DFT results

We ran DFT (r2SCAN) on alpha-cristobalite germanium oxide and found that its calculated Kane energy parameter of the lowest vertical band-to-band transition is 0.00 eV. When monoclinic CuNpSe2 (P2_1/c, no. 14) is calculated with DFT (r2SCAN), the calculated Kane energy parameter of the lowest vertical band-to-band transition is 0.07 eV. When hexagonal DyAlCO (P6_3mc, no. 186) (gap: own, wavelength: 589, thickness: 500) is calculated with DFT (r2SCAN) (remark: 4f levels left out), the calculated Kane energy parameter of the lowest vertical band-to-band transition is 0.31 eV. We ran r2SCAN+rVV10 on orthorhombic Rb2LiNbSe4 (Fddd, no. 70) and found that its calculated Kane energy parameter of the lowest vertical band-to-band transition is 0.11 eV. We ran DFT (r2SCAN) on foordite tin niobate (gap: HSE06, wavelength: 589, thickness: 500) and found that its calculated Kane energy parameter of the lowest vertical band-to-band transition is 0.29 eV. When Ag2CdSiTe3S (Cm) is calculated with DFT (r2SCAN), the calculated Kane energy parameter of the lowest vertical band-to-band transition is 1.63 eV. When MoSi2-type OsAl2 is calculated with DFT (r2SCAN), the calculated Kane energy parameter of the lowest vertical band-to-band transition is 0.24 eV. When orthorhombic BaAu2GeSe4 (I222, no. 23) is calculated with DFT (r2SCAN), the calculated Kane energy parameter of the lowest vertical band-to-band transition is 0.07 eV. We ran DFT (r2SCAN) on cubic Sr4Ta6O19 (I23, no. 197) (gap: HSE06, wavelength: 589, thickness: 500) and found that its calculated Kane energy parameter of the lowest vertical band-to-band transition is 0.00 eV. We ran r2SCAN+rVV10 on CuZn3InS5 (P1) and found that its calculated Kane energy parameter of the lowest vertical band-to-band transition is 1.36 eV. We ran r2SCAN+U on Mn3MoO6 (R-3) and found that its calculated Kane energy parameter of the lowest vertical band-to-band transition is 0.48 eV, its calculated offset of the absorption edge above E_g is 0.21 eV, its birefringence at 589 nm is 0.252 and its index of refraction at 589 nm is 2.11. We ran DFT (r2SCAN) on Y2O2Te (I4/mmm) and found that its calculated Kane energy parameter of the lowest vertical band-to-band transition is 7.49 eV. We ran DFT (r2SCAN) on orthorhombic LaScO3 (Pnma) and found that its calculated Kane energy parameter of the lowest vertical band-to-band transition is 0.40 eV. When orthorhombic Ca5Ga2As6 (Pbam, no. 55) (gap: HSE06, wavelength: 1100, thickness: 500) is calculated with DFT (r2SCAN), the calculated Kane energy parameter of the lowest vertical band-to-band transition is 0.01 eV. We ran DFT (r2SCAN) on rhombohedral NaLu2F7 (R-3m, no. 166) and found that its calculated Kane energy parameter of the lowest vertical band-to-band transition is 0.69 eV and its calculated offset of the absorption edge above E_g is 0.34 eV. We ran DFT (r2SCAN) on orthorhombic CaY2Ge4O12 (Cmme, no. 67) and found that its calculated Kane energy parameter of the lowest vertical band-to-band transition is 0.00 eV.